{"compound": "glassy InGaZnO4", "system": "interstitial carbon atom", "method": "HSE06 hybrid DFT", "remark": "this method missed its lab check; a learned potential made the glass; only 3 of 6 sites gave a value; often inside a band", "σ[ε_vert(+2→+3) − E_VBM] over sites [eV]": 0.05}
{"compound": "amorphous Al2O3", "system": "Re on Al's site", "method": "HSE06 hybrid DFT", "remark": "this method missed its lab check; a learned potential made the glass; often inside a band", "σ[ε_vert(+2→+3) − E_VBM] over sites [eV]": 0.33, "σ[ε_vert(0→-1) − E_VBM] over sites [eV]": 0.13}